Computed values

Calculations on the Si(SiH3)F2-H + ClO⁻ reaction (aqueous Si-H oxidation, cluster model of Si) (3 additional explicit water molecules, 1 M etchant, stepwise oxidation) with PBE0-D3(BJ)/SMD//B3LYP-D4 (remark: this method missed its lab check; no saddle was found, so a constrained structure stands in for it) yield a ΔG‡(TS1) vs. separated reactants (Si–O formation, 25 °C) of 39.5 kJ mol⁻¹. Calculations on a defect pair of the N self-interstitial and a Si-for-Ga substitution (N_i–Si_Ga) in hexagonal gallium mononitride (charge +1, spin 1/2, about Cs symmetry, nucleus: Ga with 4 N at 1.90 to 1.92 Å, 1.9 Å from the atom with the most spin, mean of 2 alike) with HSE06 hybrid DFT yield a ⁶⁹Ga quadrupolar coupling constant CQ of 19.9 MHz, a ηQ of 0.10, a spin density integrated over the atom's Voronoi cell of -0.005 electrons, a s contribution to the site's PAW-sphere spin magnetisation of -0.005 electrons, an integrated p spin density inside the atomic PAW sphere of -0.011 electrons and a d-projected spin magnetization within the atom's PAW sphere of 0.006 electrons. Calculations on a Cl atom (bonded to 3 Au of the surface) of the adsorbed product of the step TiCl4 → TiCl3* + Cl* on clean Au(111) (adsorption density 0.86 nm⁻²) with r2SCAN ΔSCF on r2SCAN+rVV10 geometries (remark: its lab check passed, but had no case like this; the real surface's full reconstruction is left out; the product may have lower forms) yield a Cl 2p3/2 core-level binding energy relative to EF (calibrated against one experimental peak) of 197.39 eV. Calculations on C on Si's site next to S on O's site in α-quartz SiO2 (P3221) (charge +1, spin 1/2, about C1 symmetry, nucleus: Si with 3 O at 1.61 Å and 1 S at 2.09 Å, 2.09 Å from the atom with the most spin) with r2SCAN on HSE06 geometries yield a spin density integrated over the atom's Voronoi cell of 0.002 electrons. With B3LYP-D4/C-PCM, we obtain for the 3rd TS for Si-Ge cleavage with OH⁻(aq) as the etching species and the Si(GeH3)(SiH3)(OH)-GeH3 cluster standing in for SiGe (3 further explicit waters, etchant at 1 mol/L, associative path; at this point: H transfer) a Si(central)–Ge(leaving) bond length of 4.106 Å and a modulus of the imaginary frequency ωi of 1411 cm-1. Calculations on HCOOH* dissociation to HCOO* + H* on CO/Ir(211) with 9.1 CO species/nm² (1.09 nm² of surface per periodic cell) with optB88-vdW//rev-vdW-DF2 (remark: the same calculation in rev-vdW-DF2 missed its lab check on clean surfaces' barriers; any barrier to entering the layer is left out) yield a transition-state energy referenced to the vapor-phase reactant of -0.18 eV. With HSE06 hybrid DFT, we obtain for a defect pair of a Si-for-As substitution and a Ga antisite on the As site (Si_As–Ga_As) in zincblende gallium monoarsenide (#216) (lowest-energy configuration for each charge state) (remark: the spin is unsure) an algebraically smallest eigenvalue of Pij, the elastic dipole tensor, in the 0 charge state (positive if the crystal expands) of -0.8 eV, a second-largest principal component of the elastic dipole tensor for charge state 0 (positive if the defect expands the lattice) of 3.1 eV and a largest principal value of the elastic dipole tensor in charge state 0 (positive for lattice expansion) of 8.2 eV. With RPBE ΔSCF on r2SCAN+rVV10 geometries, we obtain for a Co atom (bonded to 2 C, and to 4 Co of the surface) of intact adsorbed CoCp2 on clean Co(0001) (adsorption density 1.19 nm⁻²) (remark: its lab check passed, but had no case like this; partly dissociated, with a bond stretched by over 18%; its calibration, in a metal, may not carry over; at best metastable, as a reacted form is lower; about the mean of a spin-split line; less sure for a transition metal in a compound) a Co 2p3/2 core-level binding energy relative to EF (calibrated against one experimental peak) of 777.66 eV. Calculations on Si on C's site next to Ti on Si's site in 4H-SiC (P63mc) (4H polytype, charge +1, spin 1/2, on the quasi-cubic site of C and the quasi-cubic site of Si, about C3v symmetry, nucleus: Si with 3 Si at 2.19 to 2.20 Å and 1 Ti at 2.49 Å, part of the defect and with the most spin) with PBEsol on HSE06 geometries (remark: the isotropic part lacks core polarization) yield a ²⁹Si a_iso of -117 MHz and a ²⁹Si anisotropic hyperfine parameter b (with A∥ = a + 2b) of -42.2 MHz. Calculations on a defect pair of a Mo-for-In substitution and a Mg-for-In substitution (Mo_In–Mg_In) in cubic diindium trioxide (charge +1, spin 1/2, on the In site with 6 O at a mean 2.18 Å and the In site with 6 O at a mean 2.19 Å, about C1 symmetry, nucleus: O with 1 Mo at 1.94 Å and 3 In at 2.29 to 2.32 Å, 1.94 Å from the atom with the most spin) with r2SCAN on HSE06 geometries (remark: in a test radical the isotropic part was over 25% off the all-electron value) yield a ¹⁷O A_iso of -8.61 MHz and an electron–nuclear dipolar coupling constant T for ¹⁷O (A∥ = A_iso + 2T) of -6.98 MHz. With PBEsol on HSE06 geometries, we obtain for a defect pair of H in an interstitial position and a substitutional Be impurity (H_i–Be_C) in diamond (carbon) (charge 0, spin 1/2, about Cs symmetry, nucleus: C with 4 C at 1.53 to 1.55 Å, 2.42 Å from the atom with the most spin, mean of 2 alike) (remark: probably depends on the cell's size) a carbon-13 contact hyperfine coupling of 8.84 MHz, a dipolar part of the ¹³C hyperfine interaction, (A∥ − A_iso)/2 of 3.91 MHz and a spin density integrated over the atom's Voronoi cell of 0.027 electrons. With rev-vdW-DF2, we obtain for an ordered monolayer of the carboxylic acid C3H6O2 (R-COOH → RCOO* + H*, R = ethyl, H* on a surface anion) on bare rutile TiO2(110) (5.23 molecules/nm², 2 per cell) (remark: sensitive to the slab's thickness; not every molecule is bonded to the surface; protons moved, so the layer isn't quite the equation's product) an average number of bonds to the surface of 1 per molecule and a mean bond length between adsorbate O and surface Ti of 2.06 Å. Calculations on the gas-phase dissociation MoF5(hmds) → MoF4(hmds) + F (hmds: bis(trimethylsilyl)amido) with PBE0-D3(BJ)//ωB97X-D3(BJ) (remark: not checked against measurements) yield a dissociation energy at 0 K of 3.22 eV. Calculations on a defect pair of an Al-for-Zr substitution and an Al-for-Zr substitution (Al_Zr–Al_Zr) in monoclinic zirconium(IV) oxide (#14) (charge -1, spin 1/2, about C1 symmetry, nucleus: Zr with 7 O at 2.03 to 2.33 Å, 2.22 Å from the atom with the most spin) with DD-PBE0 on HSE06 geometries (remark: this charge is never the stable one; the isotropic part is numerically unsure by about 3 MHz; the isotropic part lacks core polarization) yield a ⁹¹Zr isotropic hyperfine coupling constant of -1.29 MHz. Calculations on Ru at the coincidence interface of Mo(110) with Ru(0001) (area per solute 1.05 nm², surface cell ratio 15:16, relative rotation 24.7°, residual Ru strain 3% / 0.9%) with r2SCAN meta-GGA (remark: this method missed its lab check; an idealized interface, with no sites tried inside the Ru) yield a Rice-Wang change in work of separation per solute atom, solute on the Ru fracture surface (negative if embrittling) of 1.04 eV and a change in ideal work of separation per area, solute remaining on the Ru surface of 0.16 J/m². Calculations on an amorphous mixed oxide of indium, gallium and zinc in the atomic proportions 4:1:1 (no defects) with r2SCAN with semicore states (remark: such values missed their lab check, which had only other elements; a learned potential made the glass) yield a per-sample mean magnitude of the ¹¹⁵In nuclear quadrupole coupling constant C_Q, averaged across 7 quenched samples of 216 MHz, a ¹¹⁵In NMR quadrupolar coupling C_Q (mean absolute value, minimum over 7 melt-quench models) of 199 MHz, a mean absolute C_Q(¹¹⁵In), max. of 7 quenched samples of 230 MHz and a 1σ configurational spread of the mean ¹¹⁵In quadrupole coupling magnitude C_Q among 7 quenched configurations of 10 MHz.